PET-OMAD-S (machine-learned potential) run on luzonite-type InGa3P4 (P-43m) finished: mean lattice thermal conductivity at 300 K = 48.35 W/(m K), mean lattice thermal conductivity at 300 K with a single isotope of each element = 50.57 W/(m K)
DFT-HSE06 run on TaV2MoSe6 (R3, #146), P = 5 GPa (remark: doubtful) finished: largest spin moment on one atom = 2.359 μB
DFT-PBEsol run on Co2ZnPb (Immm) finished: volume = 13.7 Å³/atom
DFT-HSE06 run on ZrIn2Al (I-4m2) finished: bulk modulus = 93 GPa
DFT-r2SCAN run on Mg4YSc3Ir2 (Amm2, #38) (remark: without LO-TO splitting) finished: top optical phonon = 262 cm-1
DFT-HSE06 run on Hf2HgI2Br2 (C2/m, #12) (remark: doubtful: it relaxed to a cell whose proportions differ from the given one's by over 8%) finished: calculated band gap = 1.24 eV
DFT-PBEsol run on Ni5Ag (P4/mmm, #123), lattice parameters set to Pd5Ag values finished: calculated band gap = 0.00 eV
PET-MAD-S 1.6 (machine-learned potential) run on Ta2CSi (Pmc2_1, #26) finished: lowest optical phonon at the zone centre (negative if imaginary) = 92.72 cm⁻¹
CHGNet 0.3.0 (machine-learned potential) run on ordered Sn0.125Si0.875 (P3m1, #156), uniaxially strained by -0.8% along [1-100] finished: energy relative to the unstrained cell = 0.153 meV/atom, uniaxial stress, positive in tension = -0.295 GPa
DFT-HSE06 run on YLi5F8 (I-4m2, #119), lattice parameters set to LaLi5F8 values finished: mean distance to the nearest neighbour = 1.989 Å, mean distance from the Y site to its 8 nearest neighbours = 2.329 Å
DFT-PBEsol run on Ta2Nb2Pt (Cm, #8), uniaxially strained by +1.2% along [010] finished: lowest optical phonon at the zone centre (negative if imaginary) = 103.0 cm⁻¹
PET-OMat-S (machine-learned potential) run on ordered Ag2Si0.5Ge0.5Te3 (Cm, #8) finished: volume = 31.8 Å³/atom
OFR2 run on half-Heusler TiPtGe (F-43m, #216), P = 10 GPa finished: volume = 16.5 Å³/atom
OFR2 run on MgBeCd4Se2Te4 (C2, #5) finished: hole mass (harmonic mean over directions) = 0.271 m_e, energy of mixing from BeCd2SeTe2 and MgCd2SeTe2 in the Imm2 structure = -8.923 meV/atom
rev-vdW-DF2 run on Pt6AlGe (I-42m, #121) finished: density of states within about 0.2 eV of the Fermi level = 0.508 states/eV per atom
AM05 run on KMg4As3 (P4/mmm, #123) finished: bulk modulus = 27 GPa
HSEsol+SOC run on CaLa2SnO (P4/mmm, #123) finished: calculated band gap = 0.00 eV
DFT (LDA) run on TiTaWRh (F-43m, #216) finished: volume = 15.1 Å³/atom
DFT-PBEsol run on AlB2-type tantalum diboride (P6/mmm, #191) finished: density of states within about 0.2 eV of the Fermi level = 0.339 states/eV per atom, mean Fermi velocity = 8.767 10⁵ m/s
DFT-PBEsol run on CaVO3 (R3c, #161), lattice parameters set to CaNbO3 values finished: net moment = 0.20 μB/atom
DFT-HSE06 run on ordered Ba0.5Sr0.5Au2AgZn2 (C2/m, #12) finished: density of states within about 0.4 eV of the Fermi level = 0.310 states/eV per atom, energy of mixing from SrAu2AgZn2 and BaAu2AgZn2 in the P-3m1 structure = 3.979 meV/atom
HSE06+D3(BJ) run on As3P (P-1, #2) finished: calculated band gap = 0.33 eV
DFT (LDA) run on ZrFeRhGa (F-43m, #216), P = 12 GPa finished: density of states within about 0.2 eV of the Fermi level = 0.150 states/eV per atom, mean Fermi velocity = 3.060 10⁵ m/s
rev-vdW-DF2 run on NiGaO3 (P6_3/mmc, #194), under biaxial strain of +1% in the (11-20) plane finished: net moment = 0.20 μB/atom
HISS run on Co2PdPt5 (I4/mmm, #139) finished: density of states within about 0.2 eV of the Fermi level = 0.440 states/eV per atom, spin polarisation near the Fermi level = -23.05 %, largest spin moment on one atom = 2.575 μB
DFT (LDA) run on Sr2RuN2 (I4/mmm, #139) finished: volume = 18.0 Å³/atom
Stillinger-Weber (force field) run on ordered Cd0.4Zn0.6Se0.2Te0.8 (R3m, #160) (remark: without LO-TO splitting) finished: top optical phonon = 275 cm-1
PET-MAD-S 1.6 (machine-learned potential) run on ordered ZnPbAs0.5PSb0.5 (C2, #5) finished: bulk modulus = 55 GPa
DFT (LDA) run on NdPt2 (Fd-3m) finished: density of states within about 0.4 eV of the Fermi level = 3.191 states/eV per atom, spin polarisation near the Fermi level = 83.53 %, largest spin moment on one atom = 3.271 μB
DFT-r2SCAN run on ordered In0.75Ga0.25P0.25As0.75 (Amm2, #38) finished: lattice constant a = 4.196 Å, lattice constant b = 8.427 Å, lattice constant c = 11.92 Å, density = 5.279 g/cm³, mean distance to the nearest neighbour = 2.541 Å
PET-MAD-S 1.6+D3(BJ) (machine-learned potential) run on Li4NI (P4/nmm, #129) (remark: without LO-TO splitting) finished: top optical phonon = 727 cm-1
DFT-PBEsol run on NaMgRhH6 (F-43m) finished: energy of formation = -0.37 eV/atom